DFT results

r²SCAN ΔSCF on r²SCAN+rVV10 geometries run on pristine MgO (100) facet, surface Mg atom (bonded to 5 O, and to O of the adsorbate; level with the adsorbate-free surface's top heavy atom; one of 2 alike) beside intact adsorbed H2O2, coverage 0.71 per nm² (remark: its calibration, in a metal, may not carry over) finished: binding energy Eb of the magnesium 2p3/2 level with respect to the vacuum level of the surface without adsorbates (calibrated to one measured line) = 53.98 eV